When a near-interface C_Si defect in Al₂O₃/4H-SiC(0001) (3.4 Å into the 4H-SiC from interface 1, the Si face, (0001), of 4H-SiC against Al2O3, at a site bonded to 4 C) is calculated with HSE06 (remark: one site in one model; one charge is only metastable; this method missed its lab check; includes rebonding), the vertical level above valence band of 4H-SiC (charge +1 to 0) is 1.37 eV, the relaxation energy after the vertical transition (charge +1 to 0) is 1.69 eV and the mass-weighted displacement ΔQ between the charge states (+1/0) is 3.1 amu^½ Å.

When the O_C defect near the polar-face SiO₂/4H-SiC interface (0.1 Å into the amorphous SiO2 from interface 2, the C face, (000-1), of 4H-SiC against SiO2, at a site bonded to 4 Si) is calculated with HSE06 (remark: one site in one model; this method missed its lab check), the vertical level above valence band of 4H-SiC (charge +2 to +1) is 2.25 eV, the relaxation energy after the vertical transition (charge +2 to +1) is 0.54 eV, the vertical level above valence band of 4H-SiC (charge +1 to +2) is 1.00 eV, the relaxation energy after the vertical transition (charge +1 to +2) is 0.71 eV and the mass-weighted displacement ΔQ between the charge states (+2/+1) is 2.1 amu^½ Å.